{"formula": "trigonal AlIn₃N₃P", "sg": "P3m1", "case": "Vac_P[0] center, 32-atom supercell, elemental reference states", "xc": "DFT-LDA", "remark": "doubtful: it includes the strain energy of another functional's geometry", "formation energy [eV]": -0.1}